First-principles data

α-quartz SiO2 (P3221), Zr–N complex (Zr_Si–N_O), charge state +1 | r²SCAN (remark: such values missed their lab check) | initial-state O 1s core-level binding energy shift relative to the pristine crystal for an atom 3.8 Å from the defect center: 0.41 eV | initial-state Si 2p core-level binding energy shift relative to the pristine crystal for an atom 4.1 Å from the defect center: 1.60 eV | initial-state Si 2p core-level binding energy shift relative to the pristine crystal for an atom 4.3 Å from the defect center: 1.28 eV | initial-state O 1s core-level binding energy shift relative to the pristine crystal for an atom 4.6 Å from the defect center: 1.15 eV | initial-state O 1s core-level binding energy shift relative to the pristine crystal for an atom 5.5 Å from the defect center: 1.23 eV